Calculated properties

chalcopyrite AgGaSe2 (I-42d) (+0.75% shear strain between [110] and [001]) was studied in DFT (LDA) (remark: doubtful: the gap is so narrow that the bands may be inverted), where its m_e* equals 0.04 m_0.
Within evGW0@r2SCAN, In2Ga3As5 (Imm2) is found to have a theoretical E_gap of 0.89 eV. In the lab, Ga0.6In0.4As (alloy, F-43m) shows a band gap of 0.9 eV (polycrystal, direct, n-type, extrapolated to 0 K, optical absorption).
Within B1WC, LiYbO2 (I4_1/amd) (remark: 4f levels left out) is found to have a theoretical E_gap of 6.01 eV.
Nb16CuPt (Cmmm) ((010)-plane biaxial strain: +1.6%) was studied in DFT-r2SCAN, where its DOS near E_F (about ±0.4 eV) equals 0.954 states/eV per atom, its strain energy equals 5.610 meV/atom and its mean in-plane stress (negative in compression) equals 3.014 GPa.
A two-dimensional (2D) nanosheet of TiS2 (+3% in-plane biaxial strain) was studied in DFT-PBEsol, where its CBM depth below vacuum equals 5.72 eV.
ordered AgInSe1.25S0.75 (P1) ((001)-plane biaxial strain: +1%) was studied in DFT-HSE06, where its first-shell S bond distance (max.) equals 2.610 angstrom and its (001) out-of-plane strain equals -1.069 %.
Within PET-OMAD-S (machine-learned potential), ordered ZnS0.5Se0.25Te0.25 (Fmm2) is found to have an atomic volume of 22.0 A^3/atom.
Sr2In2O2S3 (C2/m) was studied in DFT-HSE06, where its theoretical E_gap equals 2.92 eV.
Within DFT (LDA), Cd4ZnSe5 (R-3m) is found to have a DOS near E_F (about ±0.2 eV) of 0.320 states/eV per atom.
Within DFT-HSE06, CoNiAgAl3 (P4mm) is found to have a DOS near E_F (about ±0.4 eV) of 0.243 states/eV per atom, a spin polarization ratio near the Fermi energy of -7.25 % and a maximum atom-resolved spin moment of 1.124 μB.
Within DFT-r2SCAN, TiAu4 (I4/m) ((001)-plane biaxial strain: -1%) is found to have an atomic volume of 16.9 A^3/atom.
Ti5Mo4 (P-3m1) was studied in DFT-PBEsol, where its atomic volume equals 15.6 A^3/atom.
AgYS2 (R3m) was studied in HSEsol, where its m_e* equals 0.58 m_0.
Within MACE-MPA-0 (machine-learned potential), ScRhPb (Pnma) is found to have a ΔH_f of -0.52 eV per atom.
MgHg5Se2Te4 (P3m1) was studied in PET-OMat-S (machine-learned potential), where its elastic constant C44 equals 11.10 GPa, its Poisson's ratio (Hill) equals 0.335, its longitudinal sound velocity v_l (polycrystalline) equals 2.772 km/s, its transverse elastic wave velocity in the polycrystal equals 1.380 km/s and its Debye temperature derived from elastic moduli equals 141.6 K.
Within HSE06+D3(BJ), HfTaSnSe6 (P3m1) is found to have a DOS near E_F (about ±0.2 eV) of 0.147 states/eV per atom.